First-principles data

1. BaPd8P2 in C2/m: DFT-HSE06 calculated Eg 0.00 eV